When KBi2NbS6 (C2/m) is calculated with r2SCAN (remark: doubtful: it includes the strain energy of another functional's geometry), the formation energy is -0.77 eV per atom.